First-principles data

At the DFT (r2SCAN) level, MoHf₄Ca₂₃O₃₂ [Cmmm, No. 65] (remark: the magnetic order is undecided) shows a magnetic moment per atom of 0.0 μB/atom. According to DFT (r2SCAN), HgCd2O3 [Immm] has a density ρ of 9.72 g/cm3, a signed distance to the hull of all other phases (positive above) of 76 meV per atom, an E_coh of 2.77 eV per atom and a density of states at the Fermi energy of 0.10 per eV per atom. At the DFT (r2SCAN) level, the boron interstitial in RuZr₃O [Cmcm, No. 63] shows an E_b of one added B atom of -0.24 eV, a ΔV_rel(B_i) of 9.3 Å³ and a difference in total cell magnetic moment (with minus without one interstitial B atom) of 0.00 μB. At the DFT (r2SCAN) level, the neutral tellurium vacancy in Sc₃GeTe₂ [Fddd, No. 70] (Te-rich conditions) shows a defect formation energy of 3.9 eV.